First-principles data

Br2FY in Immm, #71 by r2SCAN+D3(BJ) -> lattice constant a 4.109 Å, lattice constant b 4.311 Å, lattice constant c 12.89 Å, density 3.894 g/cm³, mean distance to the nearest neighbour 2.482 Å, mean distance from Y to its 2 nearest neighbours 2.156 Å
CaGeN in P4/nmm, #129, uniaxially strained by +3% along [001] by r2SCAN -> lattice constant a 3.624 Å, lattice constant c 7.384 Å, density 4.339 g/cm³, mean distance to the nearest neighbour 2.061 Å, shortest distance from N to its first shell of neighbours 1.855 Å, longest distance from N to its first shell of neighbours 1.855 Å
Ni3Ta in P6_3/mmc, #194 by r2SCAN -> lattice constant a 5.089 Å, lattice constant c 4.273 Å, density 12.37 g/cm³, mean distance to the nearest neighbour 2.500 Å
Ni3C in R-3c, +1.2% biaxial strain in the (0001) plane by r2SCAN -> lattice constant a 4.605 Å, lattice constant c 12.65 Å, density 8.062 g/cm³, mean distance to the nearest neighbour 1.872 Å, shortest distance from Ni to its first shell of neighbours 1.872 Å, longest distance from Ni to its first shell of neighbours 1.872 Å; vs expt.: unstrained Ni3C (rhombohedral, R-3c): a = 4.553, c = 12.92 Å (hexagonal axes); unstrained Ni3C (trigonal, R-3c): density 7.957 g/cm³